rhombohedral MgAl2Se4 [R-3m], two-dimensional structure, 1 ML by HSE03+SOC -> electron affinity (EA) 3.24 eV
tetragonal potassium manganese trichloride (KMnCl3) [P4/mbm], (100)-oriented surface, film thickness 6.9 Å by r²SCAN (remark: not the ground state) -> electron affinity (EA) 2.87 eV
ThOI2 [R3m], sheet, 2 layers by HSE12 -> electron affinity (EA) 3.79 eV
SbSe2, substitutional tellurium on the selenium site (TeSe) (3-fold site) in a sheet, on 1 of 48 sublattice sites by mBEEF -> electron affinity (EA) 4.07 eV
orthorhombic Ag2SiS3(100) slab [Cmc21], film thickness 11.4 Å by r²SCAN -> electron affinity (EA) 3.80 eV
tetragonal scheelite lutetium orthoniobate(001) slab, film thickness 10.7 Å by HSE06 -> electron affinity (EA) 3.10 eV
trigonal La2LuScO6(11-20) slab [P3m1], film thickness 5.6 Å by SOGGA -> electron affinity (EA) 1.37 eV
rhombohedral Rb2CdSnCl6(10-10) slab [R-3], film thickness 6.6 Å by r2SCAN+rVV10 -> electron affinity (EA) 2.85 eV
monoclinic Ca2ZnNAs(010) slab [P21/m], film thickness 7.6 Å by N12 -> electron affinity (EA) 2.46 eV
monoclinic dithallium triselenide (Tl2Se3) [C2/c], (010)-oriented surface, film thickness 6.3 Å by WC -> electron affinity (EA) 3.78 eV
AlBAs2 [R3m], (11-20) surface, 7.3 Å film by PBEsol -> electron affinity (EA) 4.48 eV
monoclinic AuAlS2(001) slab [C2/c], film thickness 5.8 Å by rev-vdW-DF2 -> electron affinity (EA) 4.05 eV
rhombohedral gallium monotelluride (GaTe) [R-3m], two-dimensional structure, layer count 3 by rVV10 -> electron affinity (EA) 4.49 eV
Y2GeCl2 [R-3m], sheet, 3 layers by HSE06+D3 -> electron affinity (EA) 3.90 eV
Zn2NBr [Pna21], (100) surface, 6.2 Å film by vdW-DF-cx -> electron affinity (EA) 3.37 eV
rhombohedral MgLa2HfO6(11-20) slab [R-3], film thickness 8.6 Å by vdW-DF-C09 -> electron affinity (EA) 1.94 eV